Simulation summary

crystal	system	method	remark	result
Bi3SbTe6	V_Te⁰ (site 5 of 6) in a sheet, 20 atoms per supercell	HSE03	doubtful	conduction band minimum below the vacuum level 4.2 eV
TiAu2	(001) film, about 13 Å thick, with Pd for the outermost Au	LDA (VWN)	doubtful	net magnetic moment μ 0.0 μB per atom